Computed values

Ag2GeSiTe4 [C2] was studied in r²SCAN, where its density equals 5.316 g/cm³ and its mean distance to the nearest neighbour equals 2.652 Å.
CaCdNb4O12 [C2/m] (uniaxial [010] strain of -0.5%) was studied in GGA-PBEsol, where its mean electron effective mass equals 1.44 m_e.
Within GGA-PBEsol, In5LiS4Se4 [P-42m] (uniaxial [110] strain of -2%) is found to have a volume of 26 Å³/atom.
Within TASK, C14H14N4O4 [P-1] (under 4 GPa pressure) is found to have a computed band gap of 1.9 eV.
Within r²SCAN, IrMn2O4 [Imma] (ordered Imma structure with 62% unlike-atom pairs) (remark: not the ground state) is found to have a net magnetic moment of 1.2 μB/atom.
Within r²SCAN, B1 indium arsenide (constrained to the InP lattice) is found to have a mean distance to the nearest neighbour of 2.748 Å and a mean distance from the As site to its 6 nearest neighbours of 2.748 Å.
Within GGA-PBEsol, GaLuO3 [C2/m] (remark: doubtful) is found to have a hole mass (harmonic mean over directions) of 1.276 m_e.
Cu2MoSe4 [I-42m] (sheared by +1.2% between the [100] and [001] axes) was studied in rev-vdW-DF2, where its median energy of the optical transitions equals 3.027 eV, its energy relative to the unstrained cell equals 0.133 meV/atom and its shear stress equals 0.141 GPa.
Within r²SCAN, Mg2OSc6 [Fm-3m] (under biaxial strain of -1.5% in the (110) plane) is found to have a density of 3.019 g/cm³, a mean distance to the nearest neighbour of 2.428 Å, a shortest distance from Mg to its first shell of neighbours of 3.168 Å, a longest distance from Mg to its first shell of neighbours of 3.240 Å and a strain normal to the (110) plane of 0.730 %.
Within GGA-PBEsol, MgPtZr [P-62m] (remark: without LO-TO splitting) is found to have a highest zone-center phonon frequency of 342 cm-1.
Within HSE, Ba3Sc4O9 [R-3] (-2% biaxial strain in the (0001) plane) (remark: doubtful: the cell's symmetry or starting geometry may have kept it from a lower structure) is found to have a computed smallest direct gap of 5.284 eV.
BaNiS2O8 [R-3] (on the lattice of BaNiSe2O8) was studied in MS0, where its computed band gap equals 3.7 eV.
Within MS-B86bl, S2Se2Sn7Te3 [C2/m] (uniaxial [100] strain of +3%) is found to have a volume of 29 Å³/atom.
Within r²SCAN, Al4As2GaInP4 [Cm] (uniaxial [001] strain of +4.5%) is found to have a hole mass (harmonic mean over directions) of 0.264 m_e, an energy relative to the unstrained cell of 16.61 meV/atom and a uniaxial stress, positive in tension of 5.423 GPa.
NO2ScZr [Imma] was studied in TASK, where its computed smallest direct gap equals 1.226 eV.
Si2Zn4Zr3 [P-62m] was studied in PET-OMAD-S (machine-learned potential), where its formation energy equals -0.6 eV/atom.